DFT results

In the lab, FeV (Pm-3m) shows an ordered moment of 1.14 μB (CsCl type, ordered, for Fe, approximate, derived from sublattice moments of 80% ordered sample). Calculations on B2 FeV with WC yield a density of states within about 0.2 eV of the Fermi energy of 1.366 states/eV per atom, an average Fermi velocity of 2.759 10⁵ m/s, a spin polarization near the Fermi level of 60.32 % and a maximum site-projected spin moment of 0.783 Bohr magnetons.
Calculations on AlCu$_{2}$GaO$_{4}$ (space group P$\bar{3}$m1) with PBEsol yield an electron effective mass of 0.54 m_e.
With r2SCAN, we obtain for In$_{9}$La$_{2}$Mg (space group P$\bar{3}$m1) (-3% biaxial strain in the (0001) plane) a (0001) out-of-plane strain of 1.711 %.
With PBEsol, we obtain for GeSiP₂O (space group Cc) a directionally averaged hole effective mass (harmonic mean) of 0.654 m_e, a Hill shear modulus of 32.05 GPa, a Young's modulus (Voigt–Reuss–Hill average) of 72.64 GPa, an isotropic Poisson ratio (VRH) of 0.133 and an aggregate compressional wave velocity V$_{P}$ of 4.872 km s⁻¹.
With r2SCAN, we obtain for InPt$_{2}$ (space group P6$_{3}$/mmc) (at 20 GPa) a unit-cell edge length a of 4.438 Å, a lattice constant c of 5.486 Å, a density of 17.93 g/cm³, a mean nearest-neighbour (NN) spacing of 2.622 Å and an In-site bond length averaged over the 3 nearest neighbours of 2.562 Å.
Calculations on AlAuSe$_{5}$Y$_{2}$ (space group P3m1) with PBEsol yield a density of states within about 0.2 eV of the Fermi energy of 0.135 states/eV per atom.
Calculations on rock-salt lanthanum monosulfide with optB88-vdW yield a density of states within about 0.2 eV of the Fermi energy of 0.588 states/eV per atom, an average Fermi velocity of 6.854 10⁵ m/s, a Hill shear modulus of 40.48 GPa, a Young's modulus (Voigt–Reuss–Hill average) of 104.4 GPa, a C$_{11}$ of 201.0 GPa and a C$_{12}$ of 23.36 GPa.
Calculations on Cd$_{2}$MgS$_{4}$Zn (space group P3m1) (-2.4% uniaxial strain along [11-20]) with PBEsol yield an average strain perpendicular to the loading direction of 0.803 %.
With rVV10, we obtain for InP$_{2}$Y (space group P4/mmm) a density of states within about 0.2 eV of the Fermi energy of 0.397 states/eV per atom, an average Fermi velocity of 5.157 10⁵ m/s, a Hill shear modulus of 37.83 GPa, a Young's modulus (Voigt–Reuss–Hill average) of 97.00 GPa, a C$_{11}$ of 132.0 GPa and a C$_{12}$ of 56.31 GPa.
Calculations on CoAuAl3 (space group P3m1) (+2% uniaxial strain along [0001], other dimensions held) with PBE yield a density of states within about 0.2 eV of the Fermi energy of 0.230 states/eV per atom.
Calculations on Al$_{2}$LaLuO$_{6}$ (space group Pmma) (Pmma order with 33% unlike pairs) with PBE yield an average volume per atom of 10.7 Å^3/atom.
Calculations on epsilon-indium monoselenide (+3% biaxial strain in the (0001) plane) with PBE+D3(BJ) yield a lowest zone-center optical phonon frequency (negative if imaginary) of 21.72 cm-1.
Calculations on CoCrO$_{4}$Pt$_{2}$ (space group P$\bar{1}$) with PBEsol yield a unit-cell edge length a of 2.829 Å, a unit-cell parameter b of 4.903 Å, a lattice constant c of 6.231 Å, a density of 11.25 g/cm³, a mean nearest-neighbour (NN) spacing of 1.931 Å and a smallest first-neighbour distance of cobalt of 1.902 Å.
With SevenNet-l3i5 (machine-learned potential), we obtain for H$_{2}$MgO$_{5}$Se (space group C2/c) (on the lattice of MgH2SO5) a lowest zone-center optical phonon frequency (negative if imaginary) of 62.24 cm-1.
Calculations on HIKNa (space group P4mm) with PBE yield a calculated electronic band gap of 3.48 eV.
With PET-OMat-S (machine-learned potential), we obtain for a 2D sheet of MoS$_{6}$VW an enthalpy of formation of -0.88 eV per atom.